Simulation summary

| formula | space group | system | theory | electronic DOS in a window of about ±0.2 eV centered on the Fermi energy [states/eV per atom] |
|---|---|---|---|---|
| Sc2SbS | Pnma | (001) surface, 19.6 Å film | SCAN+rVV10 | 0.688 |